Calculated properties

Cu2GaInO4 in C2/m, #12, +2% [001] uniaxial strain, lateral dimensions fixed; PBEsol; E_strained − E_unstrained: 2.865 meV atom⁻¹; σ (uniaxial, tension positive): 4.052 GPa
ZrMoS4, sheet, +2.4% biaxial strain in its plane; optB88-vdW; E_strained − E_unstrained: 15.18 meV atom⁻¹; average in-plane stress (tensile positive): 2.869 N/m
BrClN2Ti2 in Pmm2, #25, (001) biaxial strain, ε_∥ = +1.5%, ε_⊥ = 0; MACE-MPA-0+D3(BJ) (machine-learned potential); E_strained − E_unstrained: 5.287 meV atom⁻¹; average in-plane stress (tensile positive): 3.182 GPa
CrIn2O6 in P-31m, #162, +3% [0001] uniaxial strain, lateral dimensions fixed; PBEsol; E_strained − E_unstrained: 7.656 meV atom⁻¹; σ (uniaxial, tension positive): 7.687 GPa